Computed values

rhombohedral Pt₃Zn₄ (R-3m); PBEsol; incompressibility: 160 GPa
tetragonal Pd₃Ag₂ (P4/mmm), biaxially strained by -1% in the (001) plane; r²SCAN; lattice parameter along the a axis: 2.767 angstrom; cell length c: 20.47 angstrom; calculated density: 11.33 g cm⁻³; average nearest-neighbor distance: 2.767 angstrom; shortest Pd–X distance (X in the first shell): 2.767 angstrom; maximum first-shell Pd–neighbour separation r_max: 2.847 angstrom
hexagonal DyCu₃B₂ (P6/mmm); PBEsol+SOC; total magnetic moment per atom: 0.80 Bohr magnetons per atom
tetragonal Lu₂IrCo (P4/mmm), pressurized to 5 GPa; r²SCAN; D(E) averaged from about 0.2 eV below to about 0.2 eV above E_F: 0.345 states/eV per atom; average Fermi velocity: 6.318 10⁵ m/s; spin polarization around the Fermi energy: 6.21 %; highest spin magnetic moment among all atomic sites: 1.257 μ_B
monoclinic K₃Rb₃H₄F₂ (C2); r2SCAN+D4+SOC; cell volume per atom: 22.8 Å³ per atom
triclinic C₁₀H₁₈Br₂N₄S₂Sn (P-1); r2SCAN+D3(BJ); maximum first-shell C–neighbour separation r_max: 1.350 angstrom
tetragonal Ta₂Co₂AlSb (I-42d); r²SCAN; formation energy from the elements: -0.36 eV per atom
Ga5N3O3 (Pmm2); r²SCAN; electron band mass: 0.24 m_e